According to rev-vdW-DF2 with HSE06 band edges, the Na interstitial in ordered In0.5Al0.5P (space group #115) (with the pure elements as reservoirs) (remark: a lower state may be missing; not checked against measurements) has a defect formation energy with E_F halfway between the VBM and CBM of 0.76 eV and a q minimizing the formation energy E_f(q) at E_F = E_g/2 above the VBM of 1 e.
At the rev-vdW-DF2 with HSE06 band edges level, a Sc atom occupying a Cd lattice site in ordered Mg0.75Cd0.25Te (space group #215) (an ordered alloy, with the pure elements as reservoirs) (remark: not checked against measurements) shows a defect formation energy with E_F halfway between the VBM and CBM of -1.12 eV and a q minimizing the formation energy E_f(q) at E_F = E_g/2 above the VBM of 1 e.
According to r²SCAN with HSE06 band edges, Co on Mg's site in MgZnO2 (space group Pmc21) (an ordered alloy, with the pure elements as reservoirs) (remark: not checked against measurements) has a defect formation energy with E_F halfway between the VBM and CBM of 3.47 eV and a q minimizing the formation energy E_f(q) at E_F = E_g/2 above the VBM of 1 e.
At the r²SCAN with HSE06 band edges level, interstitial Cu in PbZrO3 (space group Pbam) (with the pure elements as reservoirs) (remark: a lower state may be missing; not checked against measurements) shows a defect formation energy with E_F halfway between the VBM and CBM of 1.30 eV and a q minimizing the formation energy E_f(q) at E_F = E_g/2 above the VBM of 1 e.
According to r²SCAN with HSE06 band edges, a K atom occupying a Sc lattice site in bixbyite scandium oxide (on the 8a site with 6 O neighbours at a mean 2.12 Å, with the pure elements as reservoirs) (remark: not converged with the cell's size; not checked against measurements) has a defect formation energy with E_F halfway between the VBM and CBM of 7.36 eV and a q minimizing the formation energy E_f(q) at E_F = E_g/2 above the VBM of -2 e.
At the r²SCAN with HSE06 band edges level, Ni on B's site in Al7BN8 (space group Cm) (an ordered alloy, with the pure elements as reservoirs) (remark: not converged with the cell's size; not checked against measurements) shows a defect formation energy with E_F halfway between the VBM and CBM of 1.62 eV and a q minimizing the formation energy E_f(q) at E_F = E_g/2 above the VBM of -1 e.
According to rev-vdW-DF2 with HSE06 band edges, Si on Te's site in Bi3SbTe6 (space group R-3m) (an ordered alloy, on the 6c site with 3 Bi neighbours at a mean 3.07 Å, with the pure elements as reservoirs) (remark: not checked against measurements) has a defect formation energy with E_F halfway between the VBM and CBM of 1.96 eV and a q minimizing the formation energy E_f(q) at E_F = E_g/2 above the VBM of -2 e.
At the r²SCAN with HSE06 band edges level, a Mg atom occupying an Al lattice site in ordered Ga0.25Al0.75P (space group #215) (an ordered alloy, with the pure elements as reservoirs) (remark: not checked against measurements) shows a defect formation energy with E_F halfway between the VBM and CBM of 0.77 eV and a q minimizing the formation energy E_f(q) at E_F = E_g/2 above the VBM of -1 e.
According to r²SCAN with HSE06 band edges, the Fe interstitial in ordered Mg0.125Zn0.875Se (space group #216) (an ordered alloy, with the pure elements as reservoirs) (remark: a lower state may be missing; not checked against measurements) has a defect formation energy with E_F halfway between the VBM and CBM of 2.19 eV and a q minimizing the formation energy E_f(q) at E_F = E_g/2 above the VBM of 1 e.
According to r²SCAN+rVV10 with HSE06 band edges, interstitial K in In3AlAs4 (space group P-43m) (an ordered alloy, with the pure elements as reservoirs) (remark: a lower state may be missing; not checked against measurements) has a defect formation energy with E_F halfway between the VBM and CBM of 0.91 eV and a q minimizing the formation energy E_f(q) at E_F = E_g/2 above the VBM of 1 e.
At the r²SCAN+rVV10 with HSE06 band edges level, a Pb atom occupying a Ga lattice site in gallium antimonide-I (with the pure elements as reservoirs) (remark: an unsure finite-size correction; not checked against measurements) shows a defect formation energy with E_F halfway between the VBM and CBM of 1.25 eV and a q minimizing the formation energy E_f(q) at E_F = E_g/2 above the VBM of 1 e.
At the rev-vdW-DF2 with HSE06 band edges level, the Ar interstitial in orthorhombic antimony selenide (with the pure elements as reservoirs) (remark: a lower state may be missing; not converged with the cell's size; not checked against measurements) shows a defect formation energy with E_F halfway between the VBM and CBM of 1.62 eV and a q minimizing the formation energy E_f(q) at E_F = E_g/2 above the VBM of 0.00 e.
According to r²SCAN with HSE06 band edges, a Hf atom occupying a Dy lattice site in dysprosium oxide (Dy2O3) (space group #206) (on the 8a site with 6 O neighbours at a mean 2.28 Å, with the pure elements as reservoirs) (remark: a lower state may be missing; the guest's 4f shell is frozen; not checked against measurements) has a defect formation energy with E_F halfway between the VBM and CBM of -0.81 eV.
According to r²SCAN with HSE06 band edges, an Au atom occupying a Ca lattice site in calcium fluoride (CaF2) (space group #225) (with the pure elements as reservoirs) (remark: not checked against measurements) has a defect formation energy with E_F halfway between the VBM and CBM of 10.20 eV and a q minimizing the formation energy E_f(q) at E_F = E_g/2 above the VBM of -1 e.
At the r²SCAN+rVV10 with HSE06 band edges level, interstitial Pd in 2H-MoSe2 (space group P63/mmc) (with the pure elements as reservoirs) (remark: a lower state may be missing; not checked against measurements) shows a defect formation energy with E_F halfway between the VBM and CBM of 1.37 eV and a q minimizing the formation energy E_f(q) at E_F = E_g/2 above the VBM of 0.00 e.
According to HSE06, a Ca atom occupying a Ga lattice site in luzonite Ga0.75Al0.25As (an ordered alloy, with the pure elements as reservoirs) (remark: not checked against measurements) has a defect formation energy with E_F halfway between the VBM and CBM of 0.42 eV, a q minimizing the formation energy E_f(q) at E_F = E_g/2 above the VBM of -1 e, an E_f(q = 0, E_F = E_VBM) of 1.08 eV and an E_f(q = -1, E_F = E_VBM) of 1.26 eV.
According to r²SCAN with HSE06 band edges, the Cr interstitial in ordered In0.25Al0.75As (space group #215) (an ordered alloy, with the pure elements as reservoirs) (remark: a lower state may be missing; not checked against measurements) has a defect formation energy with E_F halfway between the VBM and CBM of 1.64 eV and a q minimizing the formation energy E_f(q) at E_F = E_g/2 above the VBM of 1 e.
At the rev-vdW-DF2 with HSE06 band edges level, a Se atom occupying a N lattice site in hexagonal indium nitride (with the pure elements as reservoirs) (remark: an unsure finite-size correction; not converged with the cell's size; not checked against measurements) shows a defect formation energy with E_F halfway between the VBM and CBM of -0.89 eV and a q minimizing the formation energy E_f(q) at E_F = E_g/2 above the VBM of 1 e.
According to rev-vdW-DF2 with HSE06 band edges, a Nb atom occupying an Al lattice site in CuAu-ordered Ga0.5Al0.5As (an ordered alloy, with the pure elements as reservoirs) (remark: not checked against measurements) has a defect formation energy with E_F halfway between the VBM and CBM of 2.50 eV and a q minimizing the formation energy E_f(q) at E_F = E_g/2 above the VBM of 0.00 e.
According to HSE06, a Mo atom occupying a Ge lattice site in ordered GeSe0.25S0.75 (space group #2) (an ordered alloy, on the 2i site with 3 S neighbours at a mean 2.44 Å, with the pure elements as reservoirs) (remark: a hybrid suits this metal reservoir poorly; not checked against measurements) has a defect formation energy with E_F halfway between the VBM and CBM of 0.67 eV, a q minimizing the formation energy E_f(q) at E_F = E_g/2 above the VBM of 0.00 e, an E_f(q = +1, E_F = E_VBM) of -0.11 eV, an E_f(q = 0, E_F = E_VBM) of 0.67 eV, an E_f(q = -1, E_F = E_VBM) of 1.84 eV and an E_f(q = -2, E_F = E_VBM) of 3.22 eV.
At the rev-vdW-DF2 with HSE06 band edges level, a Sb atom occupying a Ga lattice site in ordered Ga0.875Al0.125As (space group #216) (an ordered alloy, on the 4a site with 4 As neighbours at a mean 2.46 Å, with the pure elements as reservoirs) (remark: not checked against measurements) shows a defect formation energy with E_F halfway between the VBM and CBM of 2.32 eV and a q minimizing the formation energy E_f(q) at E_F = E_g/2 above the VBM of 1 e.
According to HSE06, the Zn interstitial in BiSbTe3 (space group #10) (an ordered alloy, with the pure elements as reservoirs) (remark: an unsure finite-size correction; a lower state may be missing; not checked against measurements) has a defect formation energy with E_F halfway between the VBM and CBM of 0.04 eV, a q minimizing the formation energy E_f(q) at E_F = E_g/2 above the VBM of 2 e, an E_f(q = +2, E_F = E_VBM) of -0.59 eV and an E_f(q = 0, E_F = E_VBM) of 0.24 eV.
According to r²SCAN with HSE06 band edges, a Fe atom occupying a Ta lattice site in B-tantalum pentoxide (space group #15) (with the pure elements as reservoirs) (remark: not checked against measurements) has a defect formation energy with E_F halfway between the VBM and CBM of 6.74 eV and a q minimizing the formation energy E_f(q) at E_F = E_g/2 above the VBM of -2 e.
According to HSE06, an Y atom occupying a Si lattice site in silicon carbodiimide nitride (Si2CN4) (space group #41) (with the pure elements as reservoirs) (remark: a hybrid suits this metal reservoir poorly; not checked against measurements) has a defect formation energy with E_F halfway between the VBM and CBM of 0.15 eV, a q minimizing the formation energy E_f(q) at E_F = E_g/2 above the VBM of -1 e, an E_f(q = +3, E_F = E_VBM) of 0.09 eV, an E_f(q = 0, E_F = E_VBM) of 2.24 eV and an E_f(q = -1, E_F = E_VBM) of 3.04 eV.
According to rev-vdW-DF2 with HSE06 band edges, a vanadium atom occupying an Al lattice site in ordered AlSb0.75As0.25 (space group #215) (an ordered alloy, with the pure elements as reservoirs) (remark: not checked against measurements) has a defect formation energy with E_F halfway between the VBM and CBM of 1.73 eV and a q minimizing the formation energy E_f(q) at E_F = E_g/2 above the VBM of 0.00 e.
At the rev-vdW-DF2 with HSE06 band edges level, a vanadium atom occupying an As lattice site in monoclinic arsenic telluride (on the 4i site with 6 Te neighbours at a mean 2.87 Å, with the pure elements as reservoirs) (remark: not checked against measurements) shows a defect formation energy with E_F halfway between the VBM and CBM of -0.56 eV and a q minimizing the formation energy E_f(q) at E_F = E_g/2 above the VBM of 0.00 e.
According to r²SCAN with HSE06 band edges, the P interstitial in ceria (CeO2) (with the pure elements as reservoirs) (remark: a lower state may be missing; an unsure finite-size correction; not checked against measurements) has a defect formation energy with E_F halfway between the VBM and CBM of -1.22 eV and a q minimizing the formation energy E_f(q) at E_F = E_g/2 above the VBM of 5 e.
At the rev-vdW-DF2 with HSE06 band edges level, the Pd interstitial in cubic strontium titanate (with the pure elements as reservoirs) (remark: a lower state may be missing; not checked against measurements) shows a defect formation energy with E_F halfway between the VBM and CBM of 3.07 eV and a q minimizing the formation energy E_f(q) at E_F = E_g/2 above the VBM of 2 e.